DFT results

| formula | symmetry | method | volume [Å³/atom] |
|---|---|---|---|
| monoclinic KNiSnO₄ | C2/m | r2SCAN meta-GGA | 14 |